PBE+D3(BJ) gives a (110)-oriented surface of griceite (LiF) (t_film = 4.3 Å) an EA of 1.2 eV. When LiF (Fm-3m) is measured, the electron affinity is 1 eV (nanostructure, 15 nm nanocrystalline film on Si(001), not epitaxial, (e).